Computed values

1. orthorhombic CdPtRh2O6 (Cmmm, orthorhombic), neutral Pt antisite on the Rh site (Pt_Rh), calculated in a cell of 30 atoms: r2SCAN+D3(BJ)-ATM N(E) within ~0.4 eV of EF 0.540 states/eV per atom
2. ZrVCu2Ge4 (P4mm), In substituting for Ge (next to 4 Cu and 4 V), 1 in 16: DFT (PBEsol) N(E) within ~0.4 eV of EF 0.370 states/eV per atom
3. (100)-oriented tetragonal YAuO surface (P4/nmm, tetragonal), 7.6-Å-thick slab: DFT (PBEsol) IP 3.9 eV
4. tetragonal Nb2VSi2 (P4/mbm, tetragonal), neutral vacancy on the Si sublattice (v_Si), calculated in a cell of 30 atoms: HSE12s N(E) within ~0.4 eV of EF 0.423 states/eV per atom
5. (100)-oriented monoclinic LaPtGe3 surface (P2/m, monoclinic), 17.0-Å-thick slab: HISS calculated bandgap 0.0 eV
6. (010)-oriented monoclinic NbP2 surface (C2/m, monoclinic), 8.1-Å-thick slab: DFT (PBEsol) (remark: doubtful) work function 4.5 eV
7. monoclinic Ti2VSn2S10 (C2/m, monoclinic), two-dimensional crystal, 1-layer: r2SCAN meta-GGA E_vac − E_CBM 6.2 eV
8. tetragonal Sc5IrPt4 (P4/mmm, tetragonal): DFT (PBEsol) enthalpy of formation -1.2 eV/atom
9. triclinic Na6Ca3Ge3Se2Br16 (P1, triclinic), two widely spaced dopants: BEEF-vdW (remark: doubtful: it includes the strain energy of another functional's geometry) energy of the pair relative to the two isolated defects -0.582 eV
10. rhombohedral Mg3ZnV2O8 (R-3m, rhombohedral): BEEF-vdW (remark: doubtful: it includes the strain energy of another functional's geometry) enthalpy of formation -2.4 eV/atom
11. (010)-oriented orthorhombic Mn2Rh3Si surface (Cmmm, orthorhombic), 6.3-Å-thick slab: r2SCAN+SOC N(E) within ~0.2 eV of EF 0.577 states/eV per atom, maximum site-projected spin moment 4.153 Bohr magnetons, largest single-atom μ_orb (magnitude) 0.038 Bohr magnetons
12. orthorhombic In2Al (Fddd, orthorhombic), neutral Al antisite on the In site (Al_In) (13-fold site), 36-atom supercell, In-rich conditions: DFT-LDA (remark: doubtful: it includes the strain energy of another functional's geometry) ΔEf 0.1 eV